{"formula": "Zn8S7Se", "sg": "Fmm2", "xc": "rev-vdW-DF2", "density [g/cm³]": 4.514, "mean distance to the nearest neighbour [Å]": 2.435, "lattice constant a [Å]": 7.015, "lattice constant b [Å]": 7.055, "lattice constant c [Å]": 24.57, "mean distance from the Zn site to its 5 nearest neighbours [Å]": 2.508}